Calculated properties

- polar orthorhombic Hf<sub>0.5</sub>Zr<sub>0.5</sub>O<sub>2</sub> (space group Pca2₁), biaxially strained (+3%) (011) film, one Hf<sub>16</sub>Zr<sub>16</sub>O<sub>64</sub> special quasi-random supercell, monodomain state, direction 1 the long axis and direction 3 the polar axis, with P measured from fluorite: DFT (r2SCAN) (remark: not checked against measurements) d<sub>33</sub>,eff of a clamped film along the film normal -4.22 pm/V
- Y-doped wurtzite AlN with Y on 16.7% of cation sites, (0001)-oriented film at +2% biaxial strain, single Al<sub>40</sub>Y<sub>8</sub>N<sub>48</sub> special quasirandom structure, monodomain: DFT (LDA) (remark: the same calculation in r2SCAN+rVV10 missed its lab check) d<sub>33</sub>,eff of a clamped film along the film normal 9.85 pm/V
- B-doped wurtzite AlN with B on 8.33% of cation sites, (0001)-oriented film at -3% biaxial strain, single Al<sub>44</sub>B<sub>4</sub>N<sub>48</sub> special quasirandom structure, monodomain: DFT-PBEsol (remark: the same calculation in r2SCAN+rVV10 missed its lab check) d<sub>33</sub>,eff of a clamped film along the film normal 1.96 pm/V
- Al/Ta co-substituted Pca2₁ HfO<sub>2</sub> (Al on 6.25% of cation sites, Ta on 6.25% of cation sites), biaxially strained (-2%) (001) film, one Hf<sub>28</sub>Al<sub>2</sub>Ta<sub>2</sub>O<sub>64</sub> special quasi-random supercell, monodomain state, direction 1 the long axis and direction 3 the polar axis, with P measured from fluorite: DFT (LDA) (remark: not checked against measurements) d<sub>33</sub>,eff of a clamped film along the film normal -2.36 pm/V
- polar orthorhombic (Pca21) HfO<sub>2</sub> with Sr on 3.12% of the cation sites and compensating vacancies on 1.56% of the O sites, biaxially strained (+3%) (001) film, one Hf<sub>31</sub>SrO<sub>63</sub> special quasi-random supercell, monodomain state, direction 1 the long axis and direction 3 the polar axis, with P measured from fluorite: DFT (LDA) (remark: not checked against measurements) d<sub>33</sub>,eff of a clamped film along the film normal -7.56 pm/V
- polar orthorhombic (Pca21) ZrO<sub>2</sub> with Lu on 12.5% of the cation sites and compensating vacancies on 3.12% of the O sites, zero stress, single Zr<sub>28</sub>Lu<sub>4</sub>O<sub>62</sub> SQS, single domain, axis 1 ∥ long axis, axis 3 ∥ P (fluorite reference): DFT (LDA) (remark: not checked against measurements; the polar phase is strongly distorted; functionals disagree widely; the atoms moved further after the cell was relaxed, which leaves some stress) thin-film piezoelectric coefficient d33,f along c, substrate-clamped 7.18 pm/V
- polar orthorhombic (Pca21) ZrO2 with N on 3.12% of the anion sites and compensating vacancies on 1.56% of the O sites, (111) film at 0% biaxial strain, Zr32O61N2 cell, single domain, axis 1 the long one and 3 along the polarization as counted from fluorite: DFT-PBEsol (remark: not checked against measurements) d<sub>33</sub>,eff of a clamped film along the film normal -1.63 pm/V
- Sc-doped wurtzite AlN with Sc on 33.3% of cation sites, (0001)-oriented film at +1% biaxial strain, single Al<sub>32</sub>Sc<sub>16</sub>N<sub>48</sub> special quasirandom structure, monodomain: r²SCAN+rVV10 (remark: not checked against measurements) d<sub>33</sub>,eff of a clamped film along the film normal 15.72 pm/V
- wurtzite-structure AlN containing 16.7 at.% calcium and 16.7 at.% titanium relative to total cations, (0001)-oriented film at +2% biaxial strain, single Al<sub>32</sub>Ca<sub>8</sub>Ti<sub>8</sub>N<sub>48</sub> special quasirandom structure, monodomain: DFT-PBEsol (remark: the same calculation in r2SCAN+rVV10 missed its lab check) d<sub>33</sub>,eff of a clamped film along the film normal 11.55 pm/V
- Ti-doped polar orthorhombic Hf<sub>0.5</sub>Zr<sub>0.5</sub>O<sub>2</sub> (Pca2₁) with Ti on 6.25% of cation sites, biaxially strained (+2%) (001) film, one Hf<sub>15</sub>Zr<sub>15</sub>Ti<sub>2</sub>O<sub>64</sub> special quasi-random supercell, monodomain state, direction 1 the long axis and direction 3 the polar axis, with P measured from fluorite: DFT (r2SCAN) (remark: not checked against measurements) d<sub>33</sub>,eff of a clamped film along the film normal -6.71 pm/V
- polar orthorhombic (Pca21) Hf<sub>0.5</sub>Zr<sub>0.5</sub>O<sub>2</sub> with Y on 6.25% of the cation sites and compensating vacancies on 1.56% of the O sites, biaxially strained (-2%) (111) film, one Hf<sub>15</sub>Zr<sub>15</sub>Y<sub>2</sub>O<sub>63</sub> special quasi-random supercell, monodomain state, direction 1 the long axis and direction 3 the polar axis, with P measured from fluorite: r²SCAN+rVV10 (remark: not checked against measurements) d<sub>33</sub>,eff of a clamped film along the film normal -3.41 pm/V
- wurtzite GaN with Lu on 8.33% of the cation sites, (0001) film at -3% biaxial strain, one quasi-random Ga44Lu4N48 cell, single domain: DFT-PBEsol (remark: the same calculation in r2SCAN+rVV10 missed its lab check) d<sub>33</sub>,eff of a clamped film along the film normal 1.16 pm/V